[PBEsol+U] RuV3O6 (space group #160): electronic DOS in a window of about ±0.2 eV centered on the Fermi energy = 0.517 states/eV per atom
[EAM (force field)] Fe2PtNi (space group #65): incompressibility = 172 GPa
[WC] TaW2CN2 (space group #156): electronic DOS in a window of about ±0.2 eV centered on the Fermi energy = 0.311 states/eV per atom
[Tersoff (force field)] C2Si (space group #156), -3.6% biaxial strain in the (0001) plane: ΔE vs. the undeformed cell = 556.1 meV atom⁻¹, mean in-plane stress (negative in compression) = -150.8 GPa
[PET-OMat-S (machine-learned potential)] W3Co8Al (space group R3m) (remark: without LO-TO splitting): highest Γ-point phonon frequency = 411 1/cm
[PBEsol] ZrMn4Al8 (space group #139): volume = 14 A^3/atom
[PBE] ZrTi2Cr2N5 (space group R3m), +1% uniaxial strain along [0001]: average transverse strain = -0.254 %
[rev-vdW-DF2] cubic SrSnO3 (space group #221): incompressibility = 134 GPa
[PET-OMAD-S (machine-learned potential)] InGa3Al2As6 (space group P3m1), +0.5% biaxial strain in the (11-20) plane: ΔE vs. the undeformed cell = 0.456 meV atom⁻¹, mean in-plane stress (negative in compression) = 0.622 GPa
[RPBE] 2H-SiC: calculated lowest direct band-gap energy E_dir = 3.981 eV; vs experiment: SiC (3C, F-43m): smallest direct gap = 6.0 eV (298 K)
[WC] Li3Co2AuO6 (space group #12) (remark: doubtful): electronic DOS in a window of about ±0.4 eV centered on the Fermi energy = 0.498 states/eV per atom
[PBE] CdSnSSe (space group #123), at 2 GPa: volume = 23 A^3/atom
[GFN1-xTB (tight binding)] W4S7Se (space group Pm), -1.6% biaxial strain in the (001) plane: ΔE vs. the undeformed cell = 6.643 meV atom⁻¹, mean in-plane stress (negative in compression) = -3.975 GPa
[PBEsol] Sr2RuTiO6 (space group #87) (remark: doubtful): spin polarization around the Fermi energy = -70.78 %
[PBEsol] V2W3C2N3 (space group #6), +3% biaxial strain in the (001) plane: electronic DOS in a window of about ±0.2 eV centered on the Fermi energy = 0.228 states/eV per atom
[GLLB-SC] In4AlP5 (space group Imm2), at 6 GPa: me* = 0.14 mₑ